First-principles data

r2SCAN+rVV10 predicts that orthorhombic magnesium germanium nitride has a ΔH_f of -0.8 eV per atom.

DFT (r2SCAN) gives Al3NiO6 (P1) a theoretical density of 4.52 g/cm3, an energy above the convex hull of competing phases of 42 meV atom⁻¹ and a cohesive energy E_c of 5.95 eV per atom.

r2SCAN+U gives VTiO4 (Cmmm) a theoretical density of 4.45 g/cm3 and an energy above the convex hull of competing phases of 25 meV atom⁻¹.

DFT (r2SCAN) predicts that Fe2YCaGe2Si2 (Amm2) has a theoretical density of 5.20 g/cm3, a cohesive energy E_c of 4.56 eV per atom and an electronic DOS g(E_F) of 0.459 per eV per atom.